Computed values

r2SCAN+rVV10 run on H-covered AlN(0001) surface with (2×2) periodicity and N adatoms, neutral Sc atom on Al's site, surface cell area 1.00 nm² finished: Bader charge of the Sc atom (in the top atomic layer (a covered site)) = 1.87 e, Bader charge of the Sc atom (in the top atomic layer (a site that bears an adatom)) = 1.94 e, Bader charge of the Sc atom (in the third atomic layer) = 1.91 e, Bader charge of the Sc atom (in the fifth atomic layer) = 1.88 e
r2SCAN+rVV10 run on 2H-MoS2, point defect Sc_{Mo} finished: Bader charge of the Sc atom (defect charge 0) = 1.67 e, Bader charge of the Sc atom (defect charge -1) = 1.65 e, Bader charge of the Sc atom (defect charge -2) = 1.64 e, Bader charge of the Sc atom (defect charge -3) = 1.62 e
r2SCAN+rVV10 run on ScF3(100) at its fivefold site, top Sc atom (originally bonded to 5 F) carrying 1 PMe3, surface unit cell of 1.62 nm² finished: Bader charge of the Sc atom = 2.22 e, total Bader charge of the ligands = 0.17 e, outward displacement of the Sc atom = 0.12 Å, length of the Sc atom's shortest bond to the surface = 2.02 Å, number of the Sc atom's remaining bonds to the surface = 5
DFT-r2SCAN run on zinc-blende GeSi (space group F-43m), Sc on Ge's site (remark: this charge state isn't settled) finished: Bader charge of the Sc atom (defect charge +1) = 1.48 e